DFT results

Within a hydrogen-like model (on r2SCAN+rVV10's band mass), the C_As defect in luzonite-type GaIn3As4 [P-43m] (remark: a hydrogen-like estimate) is found to have a C defect level depth (deepest level) of 0.03 eV and a carbon acceptor ionization energy of 0.03 eV. The C_As defect in orthorhombic Sn2Ca5As6 [Pbam] was studied in a hydrogen-like model (on r2SCAN+rVV10's band mass) (remark: a hydrogen-like estimate), where its C defect level depth (deepest level) equals 0.01 eV and its carbon acceptor ionization energy equals 0.01 eV.